First-principles data

HSE06 run on Ru4AlTa [F-43m, #216] finished: mean atomic volume = 14.8 Å³/atom